Simulation summary

HSE06+D3(BJ) predicts that Si6H22N2O6P2 (P21/c) (remark: doubtful) has a hole effective mass mh* harmonically averaged over directions of 3.622 m_0.
LDA+U predicts that Cu2GaAlO4 (copper gallium aluminum oxide) (P-3m1) (remark: doubtful) has a hole effective mass mh* harmonically averaged over directions of 2.537 m_0.
DFT (r2SCAN) predicts that Sr3Ca5Ni2S12 (strontium calcium nickel sulfide) (R32) (under biaxial strain of -2.4% in the (11-20) plane) has a hole effective mass mh* harmonically averaged over directions of 0.630 m_0, a strain energy per atom of 8.602 meV per atom and an average in-plane stress (tensile positive) of -2.588 GPa.
DFT (PBEsol) predicts that delafossite LaCuO2 (under biaxial strain of +1.5% in the (11-20) plane) (remark: doubtful) has a hole effective mass mh* harmonically averaged over directions of 2.113 m_0.
DFT (r2SCAN) gives In2Ga5PAs6 (R3m) a hole effective mass mh* harmonically averaged over directions of 0.130 m_0.
DFT (PBEsol) gives HfZrSn2S8 (hafnium zirconium tin sulfide) (C2/m) (under biaxial strain of -1.2% in the (001) plane) (remark: doubtful: the gap is so narrow that the bands may be inverted) a hole effective mass mh* harmonically averaged over directions of 0.606 m_0.
DFT (r2SCAN) gives Ag3TlZrS4 (silver thallium zirconium sulfide) (P-43m) (under biaxial strain of -1% in the (001) plane) a hole effective mass mh* harmonically averaged over directions of 0.806 m_0, a strain energy per atom of 1.170 meV per atom and an average in-plane stress (tensile positive) of -0.653 GPa.
SCAN gives a nanosheet of ScAlCl6 (scandium aluminum chloride) (+3% in-plane biaxial strain) (remark: doubtful) a hole effective mass mh* harmonically averaged over directions of 2.486 m_0.
r²SCAN+D3(BJ) gives HgF (mercury fluoride) (I4/mmm) a hole effective mass mh* harmonically averaged over directions of 3.822 m_0.
AM05 gives BaBiSe2F (P4/nmm) (uniaxial strain ε = +1% along [110]) (remark: doubtful) a hole effective mass mh* harmonically averaged over directions of 1.832 m_0.
EV93 gives C22H8S6 (P-1) (at 0.5 GPa) a hole effective mass mh* harmonically averaged over directions of 4.602 m_0.
SOGGA11 predicts that C8H14O4 (P1) (at 0.5 GPa) (remark: doubtful) has a hole effective mass mh* harmonically averaged over directions of 5.925 m_0.
DFT (LDA) predicts that La2NiCdO6 (R-3) (on the lattice of La2NiZnO6) (remark: doubtful) has a hole effective mass mh* harmonically averaged over directions of 3.111 m_0.
DFT (r2SCAN) predicts that Be2Sn2P3Sb (C2) has a hole effective mass mh* harmonically averaged over directions of 0.181 m_0, a Hill shear modulus of 48.61 GPa, a Hill-averaged Young's modulus of 118.6 GPa, a ν_VRH of 0.220 and an isotropic aggregate VP of 5.489 km/s.
HLE16 gives Sr2LuNbO6 (strontium lutetium niobium oxide) (C2/m) (remark: doubtful) a hole effective mass mh* harmonically averaged over directions of 2.883 m_0.
DFT (PBEsol) predicts that CsNaTlBi (R3m) has a hole effective mass mh* harmonically averaged over directions of 0.420 m_0.